First-principles data

We ran r2SCAN on TiP in P63/mmc and found that its mass density is 4.23 g/cc, its formation energy with respect to competing phases is -177 meV per atom, its cohesive energy is 5.35 eV per atom and its DOS at the Fermi level is 0.39 per eV per atom. As measured, it has a density of 4.08 g/cm³ (hexagonal, 298 K).
We ran our DFT code (PBEsol) on MgO: MgO with 1 B, 1 O and 2 H added, and 2 Mg removed, in charge state −1, structure 8e69ce and found that its E − E_start is -0.38 eV.
We ran r2SCAN on hexagonal Nb2SnB in P6_3/mmc and found that its mass density is 7.98 g/cc, its formation energy with respect to competing phases is 29 meV per atom, its cohesive energy is 6.06 eV per atom and its DOS at the Fermi level is 0.51 per eV per atom.
We ran HSE06 on monoclinic Cu2Al2SeS3 in C2 and found that its computed Eg is 2.88 eV.
When GaAs doped to 10^17.44 cm⁻³ with zinc, grown at 600 °C in 10^−4 bar of hydrogen with the anion chemical potential a fraction 0.4 of the way from the anion-poor to the anion-rich limit, and subsequently annealed at 600 °C is calculated with VASP (PBEsol), the log₁₀ of the valence-band hole concentration in cm⁻³ is 17.40, the thermal ionisation energy of the acceptor is 0.0212 eV and the dopant supersaturation is -0.864 eV.
We ran VASP (PBEsol) on GaSb with 10^19.05 zinc dopant atoms per cubic centimetre, synthesized at 450 °C with the anion share set to 0.4 and found that its log₁₀ of the valence-band hole concentration in cm⁻³ is 19.28, its thermal ionisation energy of the acceptor is 0.0105 eV, its log10 of the compensating charge density in cm⁻³ is 12.63 and its dopant supersaturation is -0.556 eV.
We ran r2SCAN on CrB-type ScSi in Cmcm and found that its mass density is 3.35 g/cc, its formation energy with respect to competing phases is -78 meV per atom, its cohesive energy is 5.22 eV per atom and its DOS at the Fermi level is 0.49 per eV per atom. As measured, it has a density of 3.363 g/cm³ (X-ray).
We ran r2SCAN+rVV10 on orthorhombic CuSe3I in Pmna and found that its enthalpy of formation is -0.11 eV per atom.